Simulation summary

splitting of CH2NH* into co-products CH2* and NH* on the (0001) face of ruthenium | rev-vdW-DF2 | carbon-nitrogen distance in the activated complex (bond being broken): 1.88 Å | abs(ν_imag) at the TS, rigid slab: 644 1/cm | transition-state net Bader charge of the adsorbate: -0.71 e | zero-point energy correction to the forward activation energy: -0.13 eV
H2 adsorbed on a bare NiAl(110) slab, undissociated, 1.08 molecules/nm² | vdW-DF2 (remark: the same calculation in r2SCAN+rVV10 missed its lab check) | Ead (negative values indicate attraction to the surface): -0.04 eV
Hf_Ir in IrAl(110) (Al/Ir-terminated, site depth 4.4 Å) | r²SCAN+rVV10 on rescaled rev-vdW-DF2 geometries (remark: the same calculation in rev-vdW-DF2 missed its lab check on pure metals) | substitution energy of Hf for Ir relative to bulk Hf and bulk Ir: 2.27 eV
individual copper adatom on the surface of monolayer 1T-SnS2 | PBEsol (remark: the same calculation in r2SCAN+rVV10 missed its lab check on metal adatoms) | atomic adsorption energy with respect to the isolated atom (negative means binding): -3.353 eV
Si2Ti in Fddd, interstitial Rh atom | r²SCAN | q_Bader(Rh): -2.43 e | atomic magnetic moment of rhodium: 0.0 Bohr magnetons | relaxation volume: 25.6 Å3 | nearest Rh–Si separation: 2.19 Å | nearest Rh–Ti separation: 2.61 Å
GaF3(01-12) plus one GaF3 unit, reaction Ga(CH3)2* + F* + Al(CH3)3(g) → Ga(CH3)3* + AlF(CH3)2(g) at the added Ga atom (originally bonded to 6 F), in-plane supercell area: 2.01 nm2 | r²SCAN+rVV10 (remark: not checked against measurements; a state may be metastable) | ΔE_uptake of the ligand: -0.14 eV
gas-phase dissociative ionization e⁻ + SiH2(SiMe3) → SiH(SiMe3) + H⁺ + 2 e⁻ | B2GP-PLYP-D3(BJ)//ωB97X-D3(BJ) (remark: not checked against measurements) | thermochemical threshold Eth(0 K): 16.71 eV
bare β-Mo2N(001) | RPBE | work function: 3.6 eV
InN in P6_3mc, shear displacement of 1/3[1-100] across the (0001) slip plane, glide-set slip | HSE06 on r²SCAN geometries (remark: not checked against measurements; the cell has little or no gap) | γus (normal relaxation only): 1462 mJ/m² | generalized stacking fault energy (GSFE) at the end of the slip path, relaxed only normal to the fault plane: 103 mJ/m²
CH2SH → H2CS + H (gas phase), parent molecule: sulfanylmethyl radical | PBE0-D3(BJ)//ωB97X-D3(BJ) (remark: not checked against measurements) | bond strength (BDE, 0 K): 2.00 eV
gas-phase dissociation AsH(OMe)⁻ → As(OMe)⁻ + H | ωB97M-V//ωB97X-D3(BJ) (remark: not checked against measurements) | dissociation energy D_0: 2.98 eV
diamond cubic Si, substitutional C impurity complexed with an interstitial H atom, charge 0, spin 1/2, about C3v symmetry, nucleus: Si with 4 Si at 2.31 to 2.35 Å, 2.31 Å from the atom with the most spin, mean of 3 alike | r²SCAN on HSE06 geometries | Voronoi atomic spin population ρ: 0.013 electrons